Simulation summary

Within HSE06 on r2SCAN geometries, a hydroxyl's H at interstitial H (charge -1; with two electrons trapped on metals) in a-GaZnO (Ga:Zn = 5:1) (remark: such values missed their lab check, which had only other elements; a learned potential made the glass; some sites may ionize in a larger cell; some sites aren't minima in HSE06; most sites include a lasting rearrangement of the glass) is found to have a size of the quadrupole coupling C_Q of ²H (mean over 36 sites) of 0.248 MHz, a size of the quadrupole coupling C_Q of ²H (lowest of 36 sites) of 0.099 MHz, a size of the quadrupole coupling C_Q of ²H (highest of 36 sites) of 0.312 MHz, a scatter (1σ) of the size of the quadrupole coupling C_Q of ²H (over 36 sites) of 0.055 MHz, a size of the quadrupole coupling C_Q of ²H (mean over the 20 sites where its O is bonded to 2 Ga) of 0.253 MHz and a size of the quadrupole coupling C_Q of ²H (mean over the 6 sites where its O is bonded to 2 Ga and 1 Zn) of 0.211 MHz.